First-principles data

triclinic Ca2V2O7 (calcium pyrovanadate) in P-1, #2 was studied in r2SCAN+rVV10, where its G equals 43 GPa and its modulus of elasticity equals 108 GPa. tetragonal YSrSb in P4/nmm, #129 was studied in r2SCAN+rVV10, where its G equals 27 GPa and its modulus of elasticity equals 67 GPa. hexagonal GaLuO3 in P63cm, #185 was studied in r²SCAN, where its G equals 87 GPa and its modulus of elasticity equals 225 GPa. Hf in Fm-3m was studied in r²SCAN, where its G equals 49 GPa and its modulus of elasticity equals 128 GPa. As measured, Hf (P63/mmc) has a shear modulus of 56 GPa (293 K) and a Young's modulus of 137.9 GPa (typical value, varies with source and treatment). tetragonal GaAgSiS4 in I-4, #82 was studied in r²SCAN, where its G equals 22 GPa and its modulus of elasticity equals 57 GPa. Within GGA-PBEsol, T2-MgAl2C2 in P-3m1 is found to have a G of 95 GPa and a modulus of elasticity of 231 GPa. Li3Ni2TiO6 in C2 was studied in r2SCAN+U, where its G equals 76 GPa and its modulus of elasticity equals 191 GPa. Within r²SCAN, tetragonal Re3Si in P42/n, #86 is found to have a G of 120 GPa and a modulus of elasticity of 320 GPa. Within r²SCAN, hexagonal BN (boron nitride) in P63/mmc, #194 is found to have a G of 90 GPa and a modulus of elasticity of 219 GPa. In experiments on it, the Young's modulus is 84 GPa (hexagonal, ceramic). In experiments on BN (cubic, F-43m), the shear modulus is 409 GPa (isotropic average). rhombohedral ScMg3CaO4N in R3m, #160 was studied in r²SCAN, where its G equals 109 GPa and its modulus of elasticity equals 265 GPa. Within GGA-PBEsol, hexagonal Hf12Pb5B6Bi4 in P-62m, #189 is found to have a G of 22 GPa and a modulus of elasticity of 60 GPa. monoclinic Ga23ZnRu8 in C2/m, #12 was studied in r²SCAN, where its G equals 61 GPa and its modulus of elasticity equals 156 GPa. monoclinic ZnCdGe2O6 in C2/c, #15 was studied in r²SCAN, where its G equals 47 GPa and its modulus of elasticity equals 125 GPa. trigonal Bi6Au5ReSb6 in P-3, #147 was studied in r²SCAN, where its G equals 28 GPa and its modulus of elasticity equals 76 GPa. Within r2SCAN+rVV10, tetragonal InSr2O3Cl in P-421m, #113 is found to have a G of 39 GPa and a modulus of elasticity of 102 GPa. monoclinic Mn2Si2O8Te in Cm, #8 was studied in r2SCAN+U, where its G equals 28 GPa and its modulus of elasticity equals 70 GPa. tetragonal Ni2ScP2 in I4/mmm, #139 was studied in r²SCAN, where its G equals 84 GPa and its modulus of elasticity equals 216 GPa. Within r²SCAN, rhombohedral Ni3Nb2Si in R-3m, #166 is found to have a G of 123 GPa and a modulus of elasticity of 312 GPa. orthorhombic Sn2Ti5FeO16 in Pmmm, #47 was studied in r2SCAN+U, where its G equals 94 GPa and its modulus of elasticity equals 247 GPa. Pd6AuAl in P4/mmm was studied in r²SCAN, where its G equals 43 GPa and its modulus of elasticity equals 118 GPa. Within r2SCAN+rVV10, O3-ScNaO2 is found to have a G of 82 GPa and a modulus of elasticity of 200 GPa. rhombohedral HgGeF6 in R-3, #148 was studied in r2SCAN+rVV10, where its G equals 15 GPa and its modulus of elasticity equals 39 GPa. rhombohedral MnZnF6 in R-3, #148 was studied in r2SCAN+rVV10, where its G equals 37 GPa and its modulus of elasticity equals 87 GPa. Within r2SCAN+rVV10, cristobalite-like boron orthophosphate is found to have a G of 67 GPa and a modulus of elasticity of 150 GPa. PbSc2O4 in Pnma was studied in r²SCAN, where its G equals 74 GPa and its modulus of elasticity equals 191 GPa. Within r²SCAN, rhombohedral LuSiO in R-3m, #166 is found to have a G of 74 GPa and a modulus of elasticity of 184 GPa. Na2Li2Sr2CaSi2N6 in P1 was studied in r²SCAN, where its G equals 43 GPa and its modulus of elasticity equals 109 GPa. cubic Tc2MoSi in Fm-3m, #225 was studied in r²SCAN, where its G equals 109 GPa and its modulus of elasticity equals 290 GPa. Mn3Fe2Ge2Si in Cmcm was studied in r²SCAN, where its G equals 62 GPa and its modulus of elasticity equals 159 GPa. Within r2SCAN+rVV10, hexagonal Zn3K2Sb3 in P63/mcm, #193 is found to have a G of 10 GPa and a modulus of elasticity of 26 GPa. Within r²SCAN, tetragonal RuZr5N3 in P4/mmm, #123 is found to have a G of 113 GPa and a modulus of elasticity of 288 GPa. Within r2SCAN+rVV10, Bi2CdS4 in C2/m is found to have a G of 18 GPa and a modulus of elasticity of 47 GPa.